Computed values

## Mn<sub>2</sub>BaP<sub>2</sub> (I4/mmm)
AM05 results
elastic constant C33: 118 GPa
elastic constant C44: 57.5 GPa
elastic constant C66: 83.5 GPa

## EuIG (europium iron garnet)
r2SCAN+rVV10 results
elastic constant C33: 261 GPa
elastic constant C44: 68.6 GPa
elastic constant C66: 68.6 GPa
experiment: C44 = 76.2 GPa (garnet, single crystal, 300 K)

## fluorite-type strontium fluoride
RPBE results
elastic constant C33: 104 GPa
elastic constant C44: 23.3 GPa
elastic constant C66: 23.3 GPa
experiment: C44 = 31.7 GPa (cubic, single crystal, 298 K)

## cubic Laves phase yttrium dialuminide
BEEF-vdW results
elastic constant C33: 179 GPa
elastic constant C44: 58.3 GPa
elastic constant C66: 58.3 GPa

## wurtzite beryllium oxide (P6<sub>3</sub>mc)
HSE06 results
elastic constant C33: 502 GPa
elastic constant C44: 149 GPa
elastic constant C66: 168 GPa
experiment: C33 = 492 GPa (bromellite), C44 = 153 GPa (bromellite, 298 K), C66 = 167 GPa (hexagonal)

## YB<sub>6</sub> (yttrium hexaboride) (Pm-3m)
revPBE+D3 results
elastic constant C33: 481 GPa
elastic constant C44: 33.7 GPa
elastic constant C66: 33.7 GPa

## Cd2SiO4 (Fddd)
r2SCAN+D4 results
elastic constant C33: 295 GPa
elastic constant C44: 23.9 GPa
elastic constant C66: 43.1 GPa

## monazite lanthanum phosphate
r2SCAN+rVV10 results
elastic constant C33: 200 GPa
elastic constant C44: 48.4 GPa
elastic constant C66: 48.3 GPa